We ran SG4 on orthorhombic In2MgRu [Cmcm] (remark: doubtful: it includes the strain energy of another functional's geometry) and found that its E_form is -0.05 eV per atom.

We ran HSE06 on Zr3Au [P4/mmm] and found that its density of states within about 0.2 eV of the Fermi energy is 0.585 states/eV per atom.

When a sheet of Mo5S3Se7 [Cm] (2 layers) is calculated with MS0, the theoretical smallest direct gap is 1.508 eV.

When Pb substituting for Ga in rhombohedral CGaTi3 [R-3m] (on 1 of 7 sublattice sites) is calculated with r2SCAN+SOC, the density of states within about 0.4 eV of the Fermi energy is 0.671 states/eV per atom.

We ran HSEsol on Lu substituting for Sn in IrSn [P-3m1] (1 in 18) and found that its density of states within about 0.4 eV of the Fermi energy is 0.293 states/eV per atom.

We ran HSEsol on the (001) surface of LiAlH4 [I41/a] (5.2 Å film) and found that its theoretical smallest direct gap is 5.384 eV.

When monoclinic CaRb2Se4Zn2 [C2/m] is calculated with HSE06, the minimum distance between any two atoms is 2.404 Å.

We ran PBEsol on orthorhombic AgCu3Rh3 [Cmcm] and found that its density of states within about 0.4 eV of the Fermi energy is 0.973 states/eV per atom and its formation energy referenced to the I4/mmm phases of Rh3Cu4 and Rh3Ag4 is 26.01 meV per atom.

We ran r2SCAN+rVV10 on a rhombohedral AlAs3In4N2(11-20) slab [R3m] (3.9 Å thick layer) and found that its surface energy is 0.49 J/m^2.

When a neutral Co vacancy in tetragonal CoFe2Pt9 [P4/mmm] (48-atom simulation cell, with respect to the elemental phases) is calculated with MACE-MPA-0 (machine-learned potential) (remark: not the ground state), the defect formation enthalpy ΔH_f is 0.70 eV.

When a neutral Sn antisite on the Cd site in orthorhombic CdGe2O7Sn [Imma] (44-atom simulation cell, with respect to the elemental phases) is calculated with HSE06, the defect formation enthalpy ΔH_f is 1.46 eV.

We ran rev-vdW-DF2 on monoclinic ordered ZnGa2Se0.5S3.5 [Pm] and found that its crystal density is 4.085 g/cm^3, its mean distance to the closest neighbouring atom is 2.326 Å, its a is 6.440 Å, its unit-cell edge length b is 3.725 Å, its unit-cell parameter c is 12.27 Å and its cell angle beta (conventional cell) is 100.0 deg.

We ran LDA on the (111) surface of Sc3Sn [Pm-3m] (5.1 Å film) (remark: doubtful: it includes the strain energy of another functional's geometry) and found that its surface energy is 1.29 J/m^2.

We ran HLE17 on a free-standing 2D crystal of monoclinic Cl3Co [C2/m] (3L) and found that its ionisation energy is 8.95 eV.

When orthorhombic AlTi3 [Pmmn] is calculated with r2SCAN+rVV10, the density of states within about 0.2 eV of the Fermi energy is 0.819 states/eV per atom.

We ran r2SCAN on a neutral K interstitial in trigonal Cl6KMnSb [P312] (27-atom simulation cell, with respect to the elemental phases) and found that its defect formation enthalpy ΔH_f is -1.00 eV.